{"compound": "gas-phase reaction Ta(NtBu)(NEtMe)3 + H2O → Ta(NtBu)(NEtMe)2(OH) + HNEtMe", "method": "PBE0-D3(BJ)", "magnitude of the transition state's imaginary frequency [cm-1]": 408, "O-H distance in the transition state (breaking bond) [Å]": 1.098, "Ta-N distance in the transition state (breaking bond) [Å]": 2.156, "N-H distance in the transition state (forming bond) [Å]": 1.431, "Ta-O distance in the transition state (forming bond) [Å]": 2.317}
{"compound": "diamond cubic Si", "system": "substitutional zinc (ZnSi), net spin 1 μB at charge -1 and 0 μB at charge -2", "method": "DD-r2SCAN", "remark": "this level is far from its measurements; such values missed their lab check", "vertical emission energy if radiative (electron capture at charge -1) [eV]": 0.37, "vertical photoionization energy (electron release from charge -2) [eV]": 0.62, "vertical emission energy if radiative (hole capture at charge -2) [eV]": 0.53, "vertical photoionization energy (hole release from charge -1) [eV]": 0.78}
{"compound": "non-crystalline In-Zn oxide of metal composition In:Zn = 1:1", "system": "Zn atom (neighbours O at 1.97, 1.97, 2.03 and 2.09 Å; H at 1.82 Å; nearest metal In at 2.90 Å; 1.82 Å from the defect) at interstitial H (charge 0; as H on metal; nearest metals Zn at 1.8 Å, Zn at 1.8 Å, Zn at 2.9 Å, Zn at 3.1 Å and In at 3.6 Å)", "method": "LAK on r2SCAN geometries", "remark": "a learned potential made the glass; the isotropic part lacks core polarization; this form is never the stable one in HSE06", "isotropic ⁶⁷Zn hyperfine coupling [MHz]": -45.0, "principal ⁶⁷Zn hyperfine value (smallest in size) [MHz]": -30.3, "principal ⁶⁷Zn hyperfine value (middle in size) [MHz]": -49.1, "principal ⁶⁷Zn hyperfine value (largest in size) [MHz]": -55.7}
{"compound": "the reaction Mo(N(CH3)2)4(NH)* → Mo(N(CH3)2)4* + NH* on Mo/N-terminated β-Mo2N(001)", "method": "rev-vdW-DF2", "remark": "this method puts whole depositions too far uphill", "reaction energy (each species adsorbed separately) [eV]": 0.33}
{"compound": "reaction Ru(C6H6)(tmm)(g) + 4 (CH3)2NNH2(g) → Ru(s) + C6H6(g) + 4 CH3NCH2(g) + 4 HCN(g) + 7 H2(g)", "system": "tmm: trimethylenemethane", "method": "ωB97M-V with measured sublimation enthalpies", "remark": "this method missed its lab check", "reaction enthalpy at 298 K [eV]": 3.48}
{"compound": "a regular Si-Si bond near the interface of SiO2 on Si0.5Ge0.5(001) strained to Si", "system": "1.6 Å into the Si0.5Ge0.5 from interface 1, total charge 0, reaction: among the atoms of Si-Si + H2O, a step that breaks Si-Si and O-H and forms Si-O, Si-H and Si-O", "method": "r2SCAN+rVV10", "remark": "one path at one site in one model; not checked against measurements", "energy of the initial state relative to the neutral site alone and H2O in the gas [eV]": -0.49, "energy of the final state relative to the neutral site alone and H2O in the gas [eV]": -0.22}
{"compound": "GaAs (space group F-43m) doped with Se to 1.4×10²¹ cm⁻³ (6.25% substitution of As)", "system": "periodic array of neutral dopants, at the undoped r2SCAN lattice, no spin-orbit coupling", "method": "HSE06 on r2SCAN geometries", "remark": "not checked against measurements", "number of free electrons per dopant": 1, "theoretical band gap of the undoped host [eV]": 1.300}
{"compound": "aqueous cleavage of the B-N bond of B(OH)2-NHBH2 (a cluster model of boron nitride) by HF2⁻", "system": "3 further explicit waters, etchant at 1 mol/L, associative path", "method": "ωB97M-V/SMD//B3LYP-D4", "remark": "this method missed its lab check", "electronic energy of the reactant complex relative to the separated reactants [kJ/mol]": -41.0, "electronic energy of the first transition state relative to the separated reactants (B-F forms) [kJ/mol]": -6.9, "electronic energy of the first intermediate relative to the separated reactants (adduct) [kJ/mol]": -35.4, "electronic energy of the second transition state relative to the separated reactants (H transfer) [kJ/mol]": 7.2, "electronic energy of the second intermediate relative to the separated reactants (adduct) [kJ/mol]": -8.1, "electronic energy of the third transition state relative to the separated reactants (B-N breaks) [kJ/mol]": -9.3}
{"compound": "amorphous SiO₂ (densified)", "system": "one HF molecule, at one cell's bottleneck, in a ring of 10 Si and 10 O atoms, centred 1.9 Å from the nearest atom of the undisturbed glass, closest contact H to O 1.55 Å, at the transition state", "method": "r2SCAN+rVV10", "remark": "the glass is a bond-switching model; a lower path may be missing", "harmonic wavenumber of the guest with the glass held still (highest mode) [cm-1]": 3300, "harmonic wavenumber of the guest with the glass held still (2nd highest mode) [cm-1]": 970, "harmonic wavenumber of the guest with the glass held still (3rd highest mode) [cm-1]": 720, "harmonic wavenumber of the guest with the glass held still (4th highest mode) [cm-1]": 330, "harmonic wavenumber of the guest with the glass held still (5th highest mode) [cm-1]": 250}
{"compound": "fcc Cu(001) / Ru-terminated CsCl-type RuAl(001) junction", "system": "listed from the bottom up, matched at 13:10 surface cells, strained by up to 1.7%, each crystal's close-packed rows turned from the last one's by 15°", "method": "RPBE", "remark": "the same calculation in r2SCAN missed its lab check; an idealized interface; a layer is distorted or partly rebuilt; a lower structure may exist", "work of adhesion (between the lower Cu and the upper RuAl) [J/m²]": 2.57}
{"compound": "freestanding HfO₂ membrane with (011) faces and 6 cation layers, derived from the polar oIII polymorph (Pca2_1)", "system": "polar axis c, with 3 H2O taken up on each face and 1 × (H⁺ taken off on the positive face and H⁺ added on the negative face) per 37 Å² cell", "method": "PBEsol on r2SCAN+rVV10 geometries", "remark": "not checked against measurements", "surface energy (mean of both faces, relative to the crystal and free H2O at 0 K) [J/m²]": -0.24, "energy relative to the bulk monoclinic (P21/c) phase and free H2O at 0 K [meV per cation]": -34.2, "energy of the crystal that it was cut from relative to the bulk monoclinic (P21/c) phase [meV per cation]": 60.0, "energy change from the bare film (per cell, taking up H2O, negative if favorable) [eV]": -9.658}
{"compound": "antiparallel bilayer of PtSe2 on ZrS2 in AbC CbA stacking", "system": "sites lettered from the bottom, anions in capitals, strained to a common lattice", "method": "rev-vdW-DF2", "remark": "not checked against measurements", "electrostatic potential step (vacuum above minus below) [mV]": 243.8}
{"compound": "Sr₃Al₂Ge₂", "space_group": "Immm", "system": "r2SCAN structure, axes a < b < c", "method": "r²SCAN", "ballistic conductance per area (across the (111) plane) [×10¹⁵ S/m²]": 0.220}
{"compound": "MoH adsorbed on the Si-terminated Mo₅Si₃(110) surface", "method": "rev-vdW-DF2", "shortest bond from adsorbate Mo to surface Si [Å]": 2.38, "shortest bond from adsorbate Mo to surface Mo [Å]": 2.61, "shortest bond from adsorbate H to surface Mo [Å]": 1.85, "Mo-H bond length within the adsorbate [Å]": 1.97}
{"compound": "In–O bond cleavage in In(OH)₂(H₂O)-OIn(OH)₂(H₂O) (a cluster model of In₂O₃) by HF in aqueous solution", "system": "3 further explicit waters, etchant at 1 mol/L, a path on which the metal first binds the new group", "method": "ωB97M-V/C-PCM//B3LYP-D4", "remark": "this method missed its lab check; the metal has fewer neighbors than in many solids, so may react far more easily than its film; the metal may hold too few waters; ωB97M-V's barriers on metals are below measured ones; forms with a further bridge, which can be much lower, were left out", "Gibbs energy barrier at 25 °C (largest rise from the reactants or any minimum reached first) [kJ/mol]": 70.3, "log10 of the Eyring rate per bond in s⁻¹ (25 °C, 1 mol/L of etchant)": 0.5}
{"compound": "3C-SiC (F-43m) with Sn on 3.12% of the Si sites (1.5×10²¹ cm⁻³)", "system": "periodic array of neutral dopants, at the undoped r2SCAN lattice, no spin-orbit coupling", "method": "r²SCAN", "remark": "the same calculation in HSE06 missed its lab check", "theoretical change in the band gap on doping (between the host-like band edges) [eV]": -0.003}
{"compound": "isolated neutral Ir–Au diatomic system", "system": "lowest electronic state found, classical scattering by the repulsive part of the potential, Au striking Ir at rest, by laboratory energy", "method": "scalar-relativistic r2SCAN", "remark": "not checked against measurements", "nuclear stopping cross section (at 202 eV) [eV Å²]": 569, "nuclear stopping cross section (at 607 eV) [eV Å²]": 1150, "nuclear stopping cross section (at 2025 eV) [eV Å²]": 2310, "nuclear stopping cross section (at 6074 eV) [eV Å²]": 4060}
{"compound": "porous carbon-doped oxide (SiCOH) with a methyl-to-silicon ratio of 2:3 (Si₂₇C₁₈O₄₅H₅₄ supercell)", "system": "one HCl molecule, at one cell's lowest site, centred 2.9 Å from the nearest atom of the undisturbed glass, closest contact H to O 1.89 Å", "method": "r2SCAN+rVV10", "remark": "not checked against measurements; the glass is a bond-switching model", "solution energy (from the free gas, negative if bound) [eV]": -0.39, "zero-point correction to the solution energy [eV]": 0.05}
{"compound": "AlN", "space_group": "P6₃mc", "system": "ordered alloy with Ca substituting for 1 of 8 Al atoms, wurtzite structure, neutral Al7CaN8 cell of symmetry Cm, in shear on (10-10) along [-12-10], other stresses relaxed", "method": "r²SCAN", "remark": "the cell distorts with no load, and only one orientation of that was followed", "magnetic moment (per 16-atom cell, at 17.5% shear strain) [μB]": 1, "magnetic moment (per 16-atom cell, at 21% shear strain) [μB]": 1, "magnetic moment (per 16-atom cell, at 21.9% shear strain) [μB]": 1, "magnetic moment (per 16-atom cell, at 22.8% shear strain) [μB]": 1, "magnetic moment (per 16-atom cell, at 24.5% shear strain) [μB]": 1}
{"compound": "gaseous Te(SiMe3)Cl", "system": "name: chloro(trimethylsilyl)tellurium", "method": "binary-encounter-Bethe (BEB) theory on Hartree-Fock orbitals with an ωB97M-V threshold", "remark": "not checked against measurements", "peak total electron-impact ionization cross section [Å²]": 20.1, "electron energy at the peak of the ionization cross section [eV]": 65}
{"compound": "single W adatom on a single pseudomorphic layer of Ta on Mo(110)", "method": "RPBE", "remark": "not checked against measurements; the added element's arrangement is assumed", "hopping diffusion barrier in the easiest direction [eV]": 0.602}
{"compound": "InAs", "space_group": "P63mc", "system": "slip by [0001] on (10-10), between atomic planes 2.49 Å apart", "method": "r²SCAN", "remark": "not checked against measurements; the true top may lie between two points", "unstable stacking fault energy (relaxed only along the normal) [mJ/m²]": 1219, "fraction of the slip at the energy's maximum (relaxed only along the normal)": 0.27, "greatest restoring stress (relaxed only along the normal) [GPa]": 9.31}
{"compound": "CuAl2", "space_group": "I4/mcm", "system": "randomly placed Al vacancies, 6.2 per 100 lattice sites, or 9% of the Al sites", "method": "r2SCAN on PBEsol geometries", "rough share of the projected density of states at the Fermi level (on Cu) [%]": 58, "rough share of the projected density of states at the Fermi level (on Al) [%]": 42}
{"compound": "the third transition state in the aqueous cleavage of the Ge-Ge bond of GeH3-GeH3 (a cluster model of germanium) by F⁻", "system": "3 further explicit waters, etchant at 1 mol/L, direct path with no adduct; at this point: H transfer", "method": "B3LYP-D4/C-PCM", "Ge-Ge distance (bond to the leaving group) [Å]": 4.191, "magnitude of the imaginary frequency [cm-1]": 1378}